Simulation summary

Ni₂PdIrSi₄ (#6) (biaxial ε∥ = -1%, (010) plane) was studied in DFT (PBEsol), where its D(E) averaged from about 0.2 eV below to about 0.2 eV above EF equals 0.281 states/eV per atom, its energy difference ΔE with respect to the unstrained lattice equals 1.519 meV atom⁻¹ and its average in-plane stress (tensile positive) equals -1.996 GPa.
Within rev-vdW-DF2, Si₂CGe (#25) is found to have a D(E) averaged from about 0.2 eV below to about 0.2 eV above EF of 0.146 states/eV per atom.
Within DFT (PBEsol), RuSrS₃ (#74) is found to have a D(E) averaged from about 0.2 eV below to about 0.2 eV above EF of 0.871 states/eV per atom, a spin polarization near EF of -19.95 % and a maximum local spin moment of 0.795 Bohr magnetons.
Al₃Ni₂ (#164) (in the Pt₂Al₃ lattice) was studied in DFT (PBEsol), where its D(E) averaged from about 0.2 eV below to about 0.2 eV above EF equals 0.295 states/eV per atom.
In3Sb (Pmm2) (-3.6% biaxial strain in the (100) plane) was studied in r2SCAN meta-GGA (remark: doubtful: it relaxed to a cell whose proportions differ from the given one's by over 8%), where its D(E) averaged from about 0.2 eV below to about 0.2 eV above EF equals 0.437 states/eV per atom, its average band velocity magnitude at EF equals 8.206 10⁵ m/s, its energy difference ΔE with respect to the unstrained lattice equals 15.92 meV atom⁻¹ and its average in-plane stress (tensile positive) equals -2.582 GPa.
Within rSCAN, perovskite NiLaO₃ (#167) is found to have a D(E) averaged from about 0.2 eV below to about 0.2 eV above EF of 0.300 states/eV per atom.
Sn₂Ti (#140) (in the MnSn₂ lattice) was studied in DFT (PBEsol), where its D(E) averaged from about 0.2 eV below to about 0.2 eV above EF equals 0.823 states/eV per atom.
Ta2RuN3 (P-6) was studied in DFT-LDA, where its D(E) averaged from about 0.2 eV below to about 0.2 eV above EF equals 0.617 states/eV per atom.
Within DFT (PBEsol), LaLu₃B (#221) is found to have a D(E) averaged from about 0.2 eV below to about 0.2 eV above EF of 1.214 states/eV per atom.
NbTiPb₂O₆ (#123) (P = 2.5 GPa) was studied in rev-vdW-DF2, where its D(E) averaged from about 0.2 eV below to about 0.2 eV above EF equals 0.236 states/eV per atom.
Within DFT (PBEsol), ZrN (#225) (in the TiN lattice) is found to have a D(E) averaged from about 0.2 eV below to about 0.2 eV above EF of 0.256 states/eV per atom and an average band velocity magnitude at EF of 12.31 10⁵ m/s.
Within DFT (PBEsol), Al₅CuW₂ (#123) is found to have a D(E) averaged from about 0.2 eV below to about 0.2 eV above EF of 0.119 states/eV per atom.
Within revPBE, Ga₂NbTi (#47) is found to have a D(E) averaged from about 0.2 eV below to about 0.2 eV above EF of 0.494 states/eV per atom and an average band velocity magnitude at EF of 4.719 10⁵ m/s.
TiMoN2 (P-3m1) (on the lattice of WMoN2) was studied in PW91, where its D(E) averaged from about 0.2 eV below to about 0.2 eV above EF equals 0.258 states/eV per atom and its average band velocity magnitude at EF equals 3.629 10⁵ m/s.
Bi₂Hg₃ (#224) was studied in DFT (PBE) (remark: doubtful), where its D(E) averaged from about 0.2 eV below to about 0.2 eV above EF equals 0.465 states/eV per atom.
Within DFT (PBEsol), ZrTiCrC (P-6m2) is found to have a D(E) averaged from about 0.2 eV below to about 0.2 eV above EF of 0.665 states/eV per atom, a spin polarization near EF of 20.81 % and a maximum local spin moment of 2.386 Bohr magnetons.
Within r2SCAN meta-GGA, ZrNb2 (I4/mmm) is found to have a D(E) averaged from about 0.2 eV below to about 0.2 eV above EF of 1.380 states/eV per atom.
Within r2SCAN meta-GGA, IrSi (F-43m) (at 12 GPa) is found to have a D(E) averaged from about 0.2 eV below to about 0.2 eV above EF of 0.324 states/eV per atom and an average band velocity magnitude at EF of 9.376 10⁵ m/s.
HfZrSiGe (#25) (in the ZrVSiGe lattice) was studied in DFT (PBEsol), where its D(E) averaged from about 0.2 eV below to about 0.2 eV above EF equals 0.319 states/eV per atom.
Within DFT (PBE), PdIr₂ (#139) (-4.5% [001] uniaxial strain) is found to have a D(E) averaged from about 0.2 eV below to about 0.2 eV above EF of 1.224 states/eV per atom, an energy difference ΔE with respect to the unstrained lattice of 24.05 meV atom⁻¹ and a uniaxial stress (tension positive) of -11.73 GPa.
LaTi2SbO6 (Cm) (at 4 GPa) was studied in DFT (PBEsol), where its D(E) averaged from about 0.2 eV below to about 0.2 eV above EF equals 0.134 states/eV per atom.
In₂NP (#187) was studied in PBE+rVV10L (remark: doubtful), where its D(E) averaged from about 0.2 eV below to about 0.2 eV above EF equals 0.188 states/eV per atom.
NbSiO₄ (#65) was studied in PW91, where its D(E) averaged from about 0.2 eV below to about 0.2 eV above EF equals 0.209 states/eV per atom.
Al₂Hf₅C₃ (#166) was studied in DFT (PBEsol) (remark: doubtful), where its D(E) averaged from about 0.2 eV below to about 0.2 eV above EF equals 0.241 states/eV per atom.